Simulation summary

At the r2SCAN+rVV10 level, Se substituting for S (site 2 of 2) in ZrPt2S2Te4 (P3m1) (1 in 8) shows a ΔE<sub>sub</sub> of -0.16 eV.